First-principles data

DFT-LDA predicts that NaLi3C4N4 in Pm has a calculated band gap of 5.55 eV. hybrid DFT (HSE06) predicts that CuNbRu2Ta2 in #99 (remark: doubtful: it includes the strain energy of another functional's geometry) has a formation energy of -0.25 eV per atom. HISS predicts that the (110) surface of Mg2SeTe in I-42d (8.8 Å film) has a calculated smallest direct gap of 3.839 eV. PET-OMat-S (machine-learned potential) gives Cr8Mo(101) in #139 (slab thickness = 10.8 Å) a surface energy of 3.27 J/m². hybrid DFT (HSE06) predicts that antimony replacing lead (Sb_Pb) (site 1 of 2) in Br6KPb2Tl in #146 (1/6 substitution) has a calculated widest gap near the Fermi level of 2.018 eV, a calculated gap between filled and empty levels of 0.000 eV, a net spin moment of the cell of 1 μB and a largest spin moment on one atom of 0.475 μB. LAK predicts that a neutral missing radium atom (v_Ra) in F6MnRa2 in #164 (27 atoms per supercell) has a net spin moment of the cell of 13 μB. DFT (r2SCAN) predicts that Hg2STe2Zn in #156 has a formation energy of -0.33 eV per atom. WC gives AlIn2Sb3(100) in #59 (slab thickness = 10.0 Å) (remark: doubtful: it includes the strain energy of another functional's geometry) a surface energy of 0.43 J/m². DFT (r2SCAN) predicts that Sc5Se4Si(100) in #87 (slab thickness = 17.1 Å) has a mean distance to the nearest neighbour of 2.635 Å, a distance between the film's outermost nuclei of 16.73 Å and a shortest distance between two atoms of 2.546 Å. PBEsol+DMFT predicts that CrHf2N3(001) in #139 (slab thickness = 19.7 Å) has a largest lasting moment of a d shell in the paramagnet of 2.815 μB and a largest instantaneous moment of a d shell of 3.161 μB. DFT (PBEsol) gives hafnium replacing iron (Hf_Fe) in L12 FeNi3 (1/8 substitution) a substitution energy of -1.10 eV. WC predicts that NbTa2(10-10) in #164 (slab thickness = 8.0 Å) (remark: doubtful: it includes the strain energy of another functional's geometry) has a surface energy of 2.89 J/m². optB86b-vdW predicts that Cu2Ta3NbSb6 in Fmm2 has a density of states within about 0.4 eV of the Fermi level of 0.546 states/eV per atom. DFT (r2SCAN) predicts that Ba4PSn(101) in #123 (slab thickness = 4.6 Å) has a mean distance to the nearest neighbour of 3.451 Å, a distance between the film's outermost nuclei of 2.695 Å and a shortest distance between two atoms of 3.388 Å. HISS predicts that a neutral copper antisite on the aluminum site (Cu_Al) in AlCu7 in #225 (32 atoms per supercell) has a density of states within about 0.4 eV of the Fermi level of 0.213 states/eV per atom. DFT (r2SCAN) predicts that bismuth replacing magnesium (Bi_Mg) (4-fold site) in magnesium orthosilicate in #36 (1/20 substitution) has a substitution energy of 7.95 eV. hybrid DFT (HSE06) predicts that BiTeU(001) in #129 (slab thickness = 8.9 Å) has a calculated band gap of 0.00 eV. DFT (PBEsol) gives the (11-20) surface of In4AlN2As3 in R3m (5.9 Å film) a surface energy of 0.57 J/m². DFT-LDA predicts that nickel replacing molybdenum (Ni_Mo) in γ-molybdenum monocarbide (1/18 substitution) has a density of states within about 0.4 eV of the Fermi level of 0.314 states/eV per atom. DFT (r2SCAN) gives a neutral missing lanthanum atom (v_La) (site 1 of 2) in La3O6Zn in #36 (40 atoms per supercell) a density of states within about 0.4 eV of the Fermi level of 0.892 states/eV per atom. PET-OMat-S (machine-learned potential) gives Au3Ge2Sn2(001) in #12 (slab thickness = 6.2 Å) a surface energy of 0.48 J/m². PET-OMat-S (machine-learned potential) predicts that a neutral copper antisite on the tin site (Cu_Sn) in Cu4Ge3SnSr2 in #115 (40 atoms per supercell, pure elements as reference) has a formation energy of 0.71 eV. r²SCAN+rVV10 gives Cu2Sn3(0001) in #194 (slab thickness = 6.3 Å) a work function of 4.21 eV. DFT (r2SCAN) gives AuCoSn4(101) in #123 (slab thickness = 11.1 Å) a work function of 4.34 eV. DFT (r2SCAN) gives C4TiVZr2(11-20) in #160 (slab thickness = 6.3 Å) a work function of 3.18 eV. hybrid DFT (HSE06) gives a (110) slab of BaInO5Ta (approximately 11 Å thick, indexed in the ordered unit cell, with Ra on the outermost Ba sites) an ionization potential of 6.08 eV. DFT (PBEsol) gives ordered Mg0.5Cd0.5Se(010) in #8 (slab thickness = 4.3 Å) a calculated band gap of 2.44 eV. DFT (PBEsol) predicts that the (001) surface of Ti5Ru6Al in Immm (19.3 Å film) has a surface energy of 2.94 J/m². DFT-LDA predicts that CrGe in P6/mmm has a density of states within about 0.2 eV of the Fermi level of 0.864 states/eV per atom. hybrid DFT (HSE06) gives iridium replacing palladium (Ir_Pd) (6-fold site) in MgO6Pd3 in #65 (1/12 substitution) (remark: doubtful: it includes the strain energy of another functional's geometry) a substitution energy of -1.13 eV. hybrid DFT (HSE06) predicts that gallium replacing aluminum (Ga_Al) in ordered AlAs0.5Sb0.5 in #122 (12.5% Ga substitution) has a calculated widest gap near the Fermi level of 1.815 eV and a calculated gap between filled and empty levels of 1.815 eV. BEEF-vdW predicts that Al2Cu(010) in #11 (slab thickness = 9.7 Å) (remark: doubtful) has a density of states within about 0.2 eV of the Fermi level of 0.299 states/eV per atom.